DFT results

a Ge dangling bond (backed by two Ge and one O) near the interface of SiO2 on Ge(001), 0.6 Å into the Ge from interface 1, total charge 0, reaction: Ge• + HF → Ge-F + H by r2SCAN+rVV10 (remark: one path at one site in one model; the released atom ends up bonded, not free; not checked against measurements) -> energy of the final state with respect to the neutral dangling bond plus free HF 0.05 eV, reaction energy from isolated reactants to isolated products 0.87 eV
N on O's site in amorphous In-Zn oxide (In:Zn = 1:1), charge -1, as a nitride ion, with N bonded to Zn at 1.88 Å, Zn at 1.93 Å, Zn at 1.96 Å, In at 2.13 Å by r2SCAN (remark: a learned potential made the glass; in a larger cell the conduction band may take its electrons) -> wavenumber of the highest harmonic normal mode of the defect in a frozen host 707 cm^-1, Bader charge on that N atom -1.47 e
Ga-substituted wurtzite Al<sub>0.67</sub>Sc<sub>0.33</sub>N (16.7% cation-site substitution), +1% biaxially strained (0001) film, disorder represented by a single Al<sub>24</sub>Sc<sub>16</sub>Ga<sub>8</sub>N<sub>48</sub> SQS, concerted polarization flip through the flat-layered hexagonal structure by LDA (remark: the same calculation in r2SCAN+rVV10 missed its lab check; real films switch at far lower fields) -> E<sub>c</sub>,int from the path's maximum slope, forward direction 17.1 MV/cm, intrinsic E<sub>c</sub> from the steepest slope of the path (backward) 17.1 MV/cm
Si(001)–SiO<sub>2</sub> interface, Si atom (bonded to 3 O at 1.62 to 1.64 Å and 1 Si at 2.48 Å; 1.2 Å from the defect's centre; 2.9 Å into the amorphous SiO2 from the interface) at an O vacancy (charge 0; 3.9 Å into the amorphous SiO2 from the interface) in a stack by PBEsol ΔSCF on HSE06 geometries (remark: atoms' shifts narrowly missed their lab check; one small model of the interface; the frozen core made Si's shifts 12% too large in test molecules) -> change in the same atom's Si 2p binding energy on introducing the defect -0.41 eV, Si 2p core-level shift in the initial-state approximation, with respect to the same atom in the absence of the defect 0.04 eV, ΔE<sub>B</sub>^final(Si 2p), screening term only, vs. the same atom without the defect -0.45 eV